Calculated properties

Co3Pt2PdNi6 (space group Pmm2) / SevenNet-l3i5 (machine-learned potential) / lowest optical phonon frequency at Γ (imaginary shown as negative) 70.42 1/cm
Ir2Pt3Cu2 (space group R3m, No. 160) / PET-OMat-S (machine-learned potential) / V/N 14.4 Å3/atom
GaAl2P3 (space group P3m1), -0.8% uniaxial strain along [0001] / DFT-r2SCAN (remark: without LO-TO splitting) / ω_max(Γ) 457 1/cm
Ba3Mo2O9 (space group R-3m, No. 166) / DFT-HSE06 / bulk modulus K 96 GPa
titanium tritelluride (space group P2_1/m, No. 11) / r2SCAN+rVV10 (remark: doubtful: it includes the strain energy of another functional's geometry) / ΔHf -0.58 eV per atom
Sr3RuFe2Se9 (space group P-3m1) / DFT (LDA) / DOS within ~0.4 eV of EF 1.018 states/eV per atom / spin polarisation in the vicinity of the Fermi level -17.17 % / highest spin magnetic moment among all atomic sites 2.288 μB
NaH6PO6 (space group P2_12_12_1, No. 19), under 7.5 GPa / r2SCAN+D3(BJ)-ATM / ε∞ (isotropic average) 2.371 / direction-averaged n(0) 1.540; vs observed: NaH6PO6 (P212121) at ambient pressure: refractive index 1.4629 (at 589 nm)
FeCo4Ni2 (space group R3m, No. 160), biaxial ε∥ = -1.5%, (0001) plane / DFT-PBEsol / DOS within ~0.2 eV of EF 1.113 states/eV per atom / spin polarisation in the vicinity of the Fermi level -53.55 % / highest spin magnetic moment among all atomic sites 2.105 μB / strain energy Es 7.595 meV atom⁻¹ / average in-plane stress (σxx + σyy)/2 (tensile > 0) -7.895 GPa
CrMoSi3C5 (space group R3m, No. 160) / SevenNet-l3i5 (machine-learned potential) / ΔHf 0.10 eV per atom
Ti2MnFePd2Al2 (space group P-4m2, No. 115) / DFT (LDA) / V/N 13.0 Å3/atom
Pd3Co3Pt2Ni2 (space group P4mm, No. 99) / EAM (force field) / C44 91.91 GPa / ν (Hill average) 0.359 / speed of sound (longitudinal, polycrystalline) 4.634 km s⁻¹ / S-wave velocity of the polycrystalline material 2.174 km s⁻¹ / elastic Debye temperature θD 310.3 K
lithium hexafluorostannate (space group P321, No. 150), biaxial ε∥ = -1%, (10-10) plane / DFT-HSE06 (remark: doubtful: the cell isn't fully relaxed) / V/N 11.5 Å3/atom
Hf2TiSe6 (space group C2/m, No. 12), uniaxially strained by +1% along [010] / HSE06+D3 / a-axis length 14.04 Å / unit cell dimension b 3.713 Å / c-axis lattice parameter 8.943 Å / density ρ 6.581 g/cm³ / average nearest-neighbor distance 2.599 Å / distance from selenium to the closest atom in its first coordination shell 2.553 Å
Rb4ZrTiBi4 (space group I222, No. 23) / DD-RSH-CAM / theoretical energy band gap 0.70 eV
RuAg6Pd2 (space group Immm, No. 71), in the unit cell of RuPd2Pt6 / DFT-r2SCAN (remark: doubtful) / DOS within ~0.2 eV of EF 0.573 states/eV per atom / highest spin magnetic moment among all atomic sites 1.769 μB
Cu2NCl (space group P-6m2) / DFT-PBEsol / DOS within ~0.4 eV of EF 0.777 states/eV per atom / spin polarisation in the vicinity of the Fermi level 0.57 % / highest spin magnetic moment among all atomic sites 0.966 μB